formula & symmetry & case & theory & remark & E_f [eV] \\
\hline
La2Pt4Al3Si & P-4m2 & neutral Pt interstitial, 30-atom cell, from the pure elements & HSE06 & doubtful: it includes the strain energy of another functional's geometry & 0.45 \\